Simulation summary

With DFT (PBEsol), we obtain for InGa2BAs4(11-20) (space group R3m, #160) (7.8 Å slab) an E_surf of 0.41 J/m2.
Calculations on MgPd3Cu2(10-10) (space group P-3m1, #164) (14.7 Å slab) with DFT (LDA) yield a near-Fermi-level density of states (DOS, window half-width ≈ 0.2 eV) of 0.259 states/eV per atom.
With hybrid DFT (HSE06), we obtain for RhPd(0001) (space group P-3m1, #164) (8.9 Å slab) a calculated energy band gap of 0.00 eV.
With DFT (r2SCAN), we obtain for the point defect Bi(Ge) in a sheet of Ge2AlTaO6 (1-in-6 replacement) (remark: doubtful) an IP of 3.67 eV.